When an O vacancy with added S near the interface of amorphous SiO2 on amorphous InGaZnO4 (model 2) (1.3 Å into the amorphous InGaZnO4 from interface 2) is calculated with DFT-HSE06 (remark: one site in one model; shallow levels aren't counted; includes a wider rearrangement of the stack; its depth differs with its charge), the stable charge state at the a-InGaZnO4 VBM is 4 e and the stable defect charge for the Fermi level at the bottom of the conduction band of amorphous InGaZnO4 is 0.00 e.
We ran DFT-r2SCAN on Fe_Ga + H near the interface of amorphous Al2O3 on amorphous InGaZnO4 (z = 2.3 Å into amorphous InGaZnO4, with z = 0 at interface 1) (remark: one site in one model; shallow levels aren't counted) and found that its stable charge state at the a-InGaZnO4 VBM is 2 e and its stable defect charge for the Fermi level at the bottom of the conduction band of amorphous InGaZnO4 is 1 e.